{"formula": "hexagonal Y2LuScO6", "sg": "P-6m2, hexagonal", "case": "nitrogen replacing oxygen (next to 3 Lu), 1/18 substitution", "xc": "r²SCANh", "theoretical E_gap (HOMO-LUMO) [eV]": 2.418, "total spin magnetic moment of the cell [μ_B]": 1, "maximum spin magnetic moment on a single atom [μ_B]": 0.674}
{"formula": "ordered inverse spinel Mg2TiO4", "case": "antimony replacing magnesium (4-fold site), 1/8 substitution", "xc": "vdW-DF-cx", "theoretical E_gap (HOMO-LUMO) [eV]": 0.214}
{"formula": "trigonal Ge5Si5C2", "sg": "P3m1, trigonal", "case": "neutral antisite silicon on the carbon sublattice (4-fold site), 36 atoms/cell", "xc": "r2SCAN", "theoretical E_gap (HOMO-LUMO) [eV]": 0.000}
{"formula": "rhombohedral Ga6AlN3P4", "sg": "R3m, rhombohedral", "case": "neutral antisite nitrogen on the phosphorus sublattice (site 2 of 4), 56 atoms/cell", "xc": "LDA", "theoretical E_gap (HOMO-LUMO) [eV]": 0.000}
{"formula": "AuCuF6", "sg": "R-3", "case": "Cd substituting for Au, 1 in 4", "xc": "LAK", "theoretical E_gap (HOMO-LUMO) [eV]": 0.000}
{"formula": "BaPd2S4", "sg": "P21/m", "case": "Bi substituting for S (next to 1 S), 1 in 16", "xc": "PBEsol", "theoretical E_gap (HOMO-LUMO) [eV]": 0.000}
{"formula": "triclinic KCr3O8", "sg": "P-1, triclinic", "case": "neutral chromium vacancy (4-fold site), 36 atoms/cell", "xc": "r²SCAN+rVV10", "theoretical E_gap (HOMO-LUMO) [eV]": 0.117}
{"formula": "rhombohedral Ag2Cr3TaS8", "sg": "R-3m, rhombohedral", "case": "neutral antisite chromium on the silver sublattice, 28 atoms/cell", "xc": "HSEsol", "theoretical E_gap (HOMO-LUMO) [eV]": 0.167, "total spin magnetic moment of the cell [μ_B]": 23, "maximum spin magnetic moment on a single atom [μ_B]": 3.743}